First-principles data

Ca8Ga2Ge (C2/m) by DFT (r2SCAN) -> magnetization M 0.17 μB/atom
NaErP2S6 (P-1) by DFT (r2SCAN) (remark: 4f levels left out) -> theoretical electronic band gap 2.92 eV
Zn2VO4 (Imma) by GW (G0W0 from r2SCAN) -> theoretical electronic band gap 1.65 eV
Cu3PTe4 (Pmn2_1) by r2SCAN+rVV10 -> ρλ product along the least favorable axis 218 ×10⁻¹⁶ Ω m²
TiSnNbO6 (P-31c) by r2SCAN+U -> width of the hyperbolic region 0.00 eV, mean interband ε″ (800–2500 nm) 6.5
Y3Ir2Ge4 (C2/m) by DFT (r2SCAN) -> ε1 at 633 nm 6.1, optical dielectric constant (imaginary part, 633 nm) 18
Ag4Zn5Al2 (P2/m) by DFT (r2SCAN) -> mean Ag Bader volume 19.3 Å^3, mean Zn Bader volume 15.7 Å^3, mean Al Bader volume 12.2 Å^3
Ca3Pd3Au (Cmcm) by DFT (r2SCAN) -> mean Bader effective charge QB of Ca 1.37 e, mean Bader effective charge QB of Pd -1.08 e, mean Bader effective charge QB of Au -0.88 e
Pt8Si2B (C2/m) by DFT (r2SCAN) -> Pt 5d orbital occupancy per atom 8.9, EF-referenced center of mass of the occupied Pt 5d partial DOS -3.69 eV, Si 3p orbital occupancy per atom 2.7, EF-referenced center of mass of the occupied Si 3p partial DOS -5.65 eV, B 2p orbital occupancy per atom 2.5, EF-referenced center of mass of the occupied B 2p partial DOS -5.39 eV
TaMoCo6 (P-6m2) by DFT (r2SCAN) -> incompressibility 220 GPa
GaTiV2O6 (R3) by r2SCAN+U -> C15 -16.7 GPa
Zn(HSeO3)2·4H2O (C2/c) by hybrid DFT (HSE06) -> theoretical electronic band gap 6.42 eV
Fr2NaCrCl6 (Fm-3m) by r2SCAN+U+rVV10 -> electron effective mass m* 1.90 m0
TiFe2Co5 (I4/mmm) by DFT (r2SCAN) -> Ti 3d PDOS at EF (states/eV/Ti atom) 1.14, Fe 3d PDOS at EF (states/eV/Fe atom) 0.36, Co 3d PDOS at EF (states/eV/Co atom) 0.68
CaCu5P2 (Immm) by DFT (r2SCAN) -> formation energy from the elements -0.39 eV per atom
Cu6AlSi (P4/mmm) by DFT (r2SCAN) -> cell volume per atom 11.8 Å^3/atom